Calculated properties

crystal & space group & method & remark & highest optical phonon frequency at Γ [cm-1] \\
\hline
PbZn3Se2Te2 & Amm2 & PBEsol & without LO-TO splitting & 217 \\
orthorhombic antimony sulfide & Pmn2$_1$, #31 & optB88-vdW & without LO-TO splitting & 300 \\